Calculated properties

[SG4] YZrNi4Al2 (P-6m2): average DOS within approximately ±0.2 eV of the Fermi level = 0.720 states/eV per atom
[r2SCAN meta-GGA] Co7Al (Fm-3m), +0.75% uniaxial strain along [001]: average DOS within approximately ±0.2 eV of the Fermi level = 0.667 states/eV per atom, near-EF spin polarization = -63.38 %, maximum atom-resolved spin moment = 1.916 Bohr magnetons, ΔE vs. the undeformed cell = 0.084 meV per atom, uniaxial stress (tension positive) = 0.424 GPa
[rVV10] TiSSe (P63mc): average DOS within approximately ±0.2 eV of the Fermi level = 0.308 states/eV per atom
[r2SCAN meta-GGA] vanadium diphosphide (C2/m), -1.6% uniaxial strain along [001]: average DOS within approximately ±0.2 eV of the Fermi level = 0.121 states/eV per atom, ΔE vs. the undeformed cell = 3.614 meV per atom, uniaxial stress (tension positive) = -5.376 GPa
[vdW-DF-cx] VRh7 (Fm-3m): average DOS within approximately ±0.2 eV of the Fermi level = 0.980 states/eV per atom
[r2SCAN+D3(BJ)-ATM+SOC] CaAuAs (P-6m2), +3% uniaxial strain along [1-100]: average DOS within approximately ±0.2 eV of the Fermi level = 0.235 states/eV per atom, mean Fermi speed = 4.375 10⁵ m/s, ΔE vs. the undeformed cell = 5.797 meV per atom, uniaxial stress (tension positive) = 2.728 GPa
[DFT (PBEsol)] Ca2PtN2 (I4/mmm): average DOS within approximately ±0.2 eV of the Fermi level = 0.756 states/eV per atom, G_Hill = 52.38 GPa, modulus of elasticity (Hill average) = 132.7 GPa, elastic constant C11 = 131.9 GPa, elastic constant C12 = 64.31 GPa, elastic constant C13 = 54.77 GPa
[OFR2] Sn2Si3C4Ge (P3m1), +1% uniaxial strain along [11-20]: average DOS within approximately ±0.2 eV of the Fermi level = 0.095 states/eV per atom